Pb1 Re1 S2 Se2 [P3m1]
functional: SevenNet-0 (machine-learned potential)
remark: doubtful: it includes the strain energy of another functional's geometry
energy of formation: -0.05 eV per atom

In1 N8 Sc6 Y1 [C2/m]
functional: PET-OMAD-S (machine-learned potential)
volume: 11.7 Å³ per atom